First-principles data

r2SCAN run on monoclinic VTiO4 (space group C2/m) (remark: doubtful) finished: mean electron mass = 5.08 m_e
r²SCAN0 run on triclinic VCrP2O8F2 (space group P-1) finished: calculated gap between filled and empty levels = 2.069 eV, largest spin moment on one atom = 2.550 μB
r²SCAN+rVV10+SOC run on tetragonal ordered MgIn0.8Ga0.2 (space group P4/mmm), substitutional Pb on the In site (PbIn) (site 2 of 2), 1 in 16 (remark: doubtful) finished: density of states within about 0.4 eV of the Fermi level = 0.343 states/eV per atom
r2SCAN run on Sr3MnN3 (space group Cmcm), neutral Sr vacancy (site 2 of 2), 28-atom cell, from the pure elements finished: defect formation energy = 2.43 eV
PBEsol run on monoclinic Ni5Ge (space group C2/m), (100)-oriented surface, 14.7 Å film finished: calculated band gap = 0.00 eV
r2SCAN run on L12 AuCu3 (space group Pm-3m), Rh substituting for Cu, 8.33% Rh finished: density of states within about 0.4 eV of the Fermi level = 0.325 states/eV per atom
LDA run on cubic ordered Si0.5Sn0.375Ge0.125 (space group P-43m), substitutional C on the Ge site (CGe), 1 in 4 finished: density of states within about 0.4 eV of the Fermi level = 0.060 states/eV per atom
LDA run on monoclinic BiBO3 (space group P21/c), (100)-oriented surface, 12.4 Å film (remark: doubtful: it includes the strain energy of another functional's geometry) finished: surface energy = 0.37 J/m2
rigid-ion Morse (force field) run on monoclinic Zn2MgO3 (space group Cc), (010)-oriented surface, 14.5 Å film finished: surface energy = 1.29 J/m2
r2SCAN run on hexagonal Al2Pd4YCa (space group P-6m2), (11-20)-oriented surface, 6.5 Å film finished: mean distance to the nearest neighbour = 2.629 Å, distance between the film's outermost nuclei = 4.616 Å, shortest distance between two atoms = 2.505 Å
r2SCAN run on monoclinic SnPb5Te6 (space group C2/m), (010)-oriented surface, 13.6 Å film finished: electron affinity = 3.74 eV
HSE06 run on La5In3 (space group I4/mcm), (101) surface, 13.8 Å film finished: density of states within about 0.2 eV of the Fermi level = 0.777 states/eV per atom